Calculated properties

According to r²SCAN, Nd<sub>3</sub>Os<sub>2</sub>O<sub>10</sub> (C2/m) has a net magnetic moment excluding 4f moments of 0.00 μB per formula unit.